{"compound": "reaction Ir(CH2CHCHCH2)Cp(g) + 81/8 O2(g) → Ir(s) + 9 CO2(g) + 13/4 H2(g) + 9/4 H2O(g)", "method": "r²SCAN+rVV10//rev-vdW-DF2", "remark": "this method missed its lab check, putting depositions too far uphill", "electronic reaction energy [eV]": -42.03, "reaction free energy with each gas at 1 bar (200 °C) [eV]": -44.03, "reaction free energy with each gas at 1 bar (300 °C) [eV]": -44.39, "reaction free energy with each gas at 1 bar (400 °C) [eV]": -44.77}
{"compound": "reaction Ni(iPr-dad)2(g) + 6 Al(CH3)2Cl(g) → NiAl3(s) + 3 Al(CH3)Cl2(g) + 6 CH3CCH(g) + 3/2 C2H2(g) + 4 HCN(g) + 14 H2(g)", "system": "iPr-dad: 1,4-diisopropyl-1,4-diazabutadiene", "method": "r²SCAN+rVV10//rev-vdW-DF2", "remark": "this method missed its lab check, putting depositions too far uphill", "electronic reaction energy [eV]": 28.06, "reaction free energy with each gas at 1 bar (200 °C) [eV]": 10.82, "reaction free energy with each gas at 1 bar (300 °C) [eV]": 7.94, "reaction free energy with each gas at 1 bar (400 °C) [eV]": 5.03}
{"compound": "reaction 5 AlH3(N(CH3)3)(g) + TiF4(g) → Al3Ti(s) + 2 AlHF2(g) + 5 N(CH3)3(g) + 13/2 H2(g)", "method": "r²SCAN+rVV10//rev-vdW-DF2", "remark": "this method missed its lab check, putting depositions too far uphill", "electronic reaction energy [eV]": 0.00, "reaction free energy with each gas at 1 bar (200 °C) [eV]": -4.73, "reaction free energy with each gas at 1 bar (300 °C) [eV]": -5.64, "reaction free energy with each gas at 1 bar (400 °C) [eV]": -6.56}
{"compound": "reaction RhF6(g) + 2 NH3(g) → Rh(s) + N2(g) + 6 HF(g)", "method": "optB88-vdW//rev-vdW-DF2", "remark": "this method missed its lab check, putting depositions too far uphill", "electronic reaction energy [eV]": -5.39, "reaction free energy with each gas at 1 bar (200 °C) [eV]": -8.30, "reaction free energy with each gas at 1 bar (300 °C) [eV]": -8.85, "reaction free energy with each gas at 1 bar (400 °C) [eV]": -9.41}